First-principles data

| Formula | Space group | Case | Functional | Remark | Result |
|---|---|---|---|---|---|
| AuCu5Sn4 | P1 | neutral Cu interstitial, 30-atom cell | GGA-PBEsol | - | density of states within about 0.4 eV of the Fermi energy 0.323 states/eV per atom |
| rhombohedral Fe9YLa2 | R-3m | neutral La vacancy, cell size N_atoms = 36 | r²SCAN | - | density of states within about 0.4 eV of the Fermi energy 0.825 states/eV per atom; spin polarization near EF -54.84 %; total spin moment ms of the cell 63.69 Bohr magnetons; largest single-site spin moment (m_max) 2.792 Bohr magnetons |
| cubic perovskite RuBaO3 | - | - | optB88-vdW | - | density of states within about 0.4 eV of the Fermi energy 0.684 states/eV per atom; spin polarization near EF -0.91 %; largest single-site spin moment (m_max) 0.924 Bohr magnetons |
| tetragonal Bi2Sc2Sr2S | I4/mmm | neutral antisite Sr on the Bi sublattice, cell size N_atoms = 35 | OFR2 | - | density of states within about 0.4 eV of the Fermi energy 0.980 states/eV per atom |
| MoSi2-type PdTi2 | - | substitutional Hf impurity at the Ti site, substituted fraction x = 1/18 | rev-vdW-DF2 | - | density of states within about 0.4 eV of the Fermi energy 0.794 states/eV per atom |
| monoclinic Co5Ru4NbTa2 | Pm | neutral Ta vacancy (next to 6 Co and 6 Ru), cell size N_atoms = 24 | rVV10 | - | density of states within about 0.4 eV of the Fermi energy 1.336 states/eV per atom |
| trigonal AlGa2Ni3 | P-3m1 | substitutional Zn impurity at the Ga site, substituted fraction x = 1/12 | r²SCAN-L | - | density of states within about 0.4 eV of the Fermi energy 0.475 states/eV per atom |
| Sr5Cu3 | Fmmm | Pd substituting for Cu (8-fold site), 1 in 12 | r²SCAN+rVV10 | - | density of states within about 0.4 eV of the Fermi energy 0.641 states/eV per atom |
| CuAl2-type Sn2Fe | - | substitutional Ti impurity at the Fe site, substituted fraction x = 1/8 | GGA-PBEsol | not the ground state | density of states within about 0.4 eV of the Fermi energy 0.655 states/eV per atom; spin polarization near EF -29.76 %; total spin moment ms of the cell 9.814 Bohr magnetons; largest single-site spin moment (m_max) 1.878 Bohr magnetons |
| TaNb7C4 | P-1 | far pair | HSE | - | density of states within about 0.4 eV of the Fermi energy 0.216 states/eV per atom |
| tetragonal AlInTiHf | P4mm | neutral antisite Ti on the Hf sublattice, cell size N_atoms = 32 | HSE12 | - | density of states within about 0.4 eV of the Fermi energy 0.471 states/eV per atom |
| hexagonal Co2La | P6/mmm | - | DFT-LDA | - | density of states within about 0.4 eV of the Fermi energy 1.110 states/eV per atom; spin polarization near EF -48.02 %; largest single-site spin moment (m_max) 0.696 Bohr magnetons |
| triclinic Ag3Co5 | P1 | substitutional Cd impurity at the Ag site (next to 6 Ag and 6 Co), substituted fraction x = 1/12 | r²SCAN | - | density of states within about 0.4 eV of the Fermi energy 0.708 states/eV per atom; spin polarization near EF -63.50 %; total spin moment ms of the cell 36.6 Bohr magnetons; largest single-site spin moment (m_max) 1.960 Bohr magnetons |
| tetragonal Ni4Co3 | I4/mmm | substitutional Zn impurity at the Co site (next to 4 Co and 8 Ni), with 16.7% zinc | vdW-DF | - | density of states within about 0.4 eV of the Fermi energy 1.267 states/eV per atom; spin polarization near EF -61.56 %; total spin moment ms of the cell 12.24 Bohr magnetons; largest single-site spin moment (m_max) 1.646 Bohr magnetons |
| Sc3Pd2Ga4 | P-6 | - | TPSS | - | density of states within about 0.4 eV of the Fermi energy 0.405 states/eV per atom |
| tetragonal SnGaPdSc3 | I4/mmm | - | GGA-PBEsol | - | density of states within about 0.4 eV of the Fermi energy 0.802 states/eV per atom; Voigt–Reuss–Hill shear modulus 33.35 GPa; E_VRH 88.62 GPa; highest Γ-point phonon frequency of the simulation cell 255.6 cm-1; formation energy referenced to the P4/mmm phases of Sc3PdGa2 and Sc3PdSn2 22.08 meV per atom; Poisson's ratio νH in the Hill approximation 0.329 |
| orthorhombic ZrIBr2 | Amm2 | neutral Br vacancy (site 1 of 3), cell size N_atoms = 32 | rVV10 | - | density of states within about 0.4 eV of the Fermi energy 0.695 states/eV per atom |
| Hf3Zr3AlBi2 | P-62m | - | r²SCAN | - | density of states within about 0.4 eV of the Fermi energy 0.361 states/eV per atom |
| triclinic Zr2Hf2S5Te3 | P1 | neutral antisite Te on the S sublattice (site 4 of 5), cell size N_atoms = 24 | vdW-DF3-opt2 | - | density of states within about 0.4 eV of the Fermi energy 0.203 states/eV per atom |
| Gd4Sb3 | I-43d | P substituting for Sb, 1 in 12 | HSE | - | density of states within about 0.4 eV of the Fermi energy 0.290 states/eV per atom; spin polarization near EF 57.42 %; total spin moment ms of the cell 124 Bohr magnetons; largest single-site spin moment (m_max) 7.484 Bohr magnetons |
| orthorhombic GaIrY | Pnma | substitutional Ti impurity at the Y site, substituted fraction x = 1/8 | HSE | - | density of states within about 0.4 eV of the Fermi energy 0.420 states/eV per atom |
| TaNi5 | F-43m | Fe substituting for Ni (16-fold site), 1 in 20 | PBEsol+SOC | - | density of states within about 0.4 eV of the Fermi energy 0.947 states/eV per atom; total spin moment ms of the cell 3.593 Bohr magnetons; largest single-site spin moment (m_max) 2.575 Bohr magnetons; largest absolute orbital contribution to an atom's magnetic moment 0.095 Bohr magnetons |
| tetragonal GaPdRuHf | I-4m2 | substitutional Zr impurity at the Hf site, substituted fraction x = 1/8 | HSE | - | density of states within about 0.4 eV of the Fermi energy 0.223 states/eV per atom |
| orthorhombic Pt4HfScSi2 | Amm2 | neutral antisite Hf on the Pt sublattice (site 2 of 2), cell size N_atoms = 32 | optB88-vdW | - | density of states within about 0.4 eV of the Fermi energy 0.386 states/eV per atom |
| MnPd3Al4 | P4/mmm | Re substituting for Mn, 1 in 4 | BEEF-vdW | - | density of states within about 0.4 eV of the Fermi energy 0.436 states/eV per atom; spin polarization near EF -24.43 %; total spin moment ms of the cell 5.427 Bohr magnetons; largest single-site spin moment (m_max) 2.350 Bohr magnetons |
| RuCo | R-3m | - | r²SCAN | - | density of states within about 0.4 eV of the Fermi energy 1.040 states/eV per atom; spin polarization near EF -16.72 %; largest single-site spin moment (m_max) 2.045 Bohr magnetons |
| tetragonal VTiO4 | I41md | - | r²SCAN+D3(BJ) | - | density of states within about 0.4 eV of the Fermi energy 0.259 states/eV per atom; spin polarization near EF 99.69 %; largest single-site spin moment (m_max) 0.881 Bohr magnetons |
| ScZr4 | C2/m | neutral H interstitial, 30-atom cell | r²SCAN | - | density of states within about 0.4 eV of the Fermi energy 1.335 states/eV per atom |
| B2 CuPd | Pm-3m | - | HSE12s | - | density of states within about 0.4 eV of the Fermi energy 0.230 states/eV per atom |
| hexagonal WPdP2 | P63/mmc | - | r²SCAN | - | density of states within about 0.4 eV of the Fermi energy 0.260 states/eV per atom |
| orthorhombic Bi3Pt2Mg8 | Cmmm | neutral Bi vacancy (11-fold site), cell size N_atoms = 26 | HSE | - | density of states within about 0.4 eV of the Fermi energy 0.284 states/eV per atom |
| Ti2Ga | Cmcm | Hf substituting for Ti (next to 6 Ga and 6 Ti), 12.5% Hf | LDA (VWN) | - | density of states within about 0.4 eV of the Fermi energy 1.052 states/eV per atom |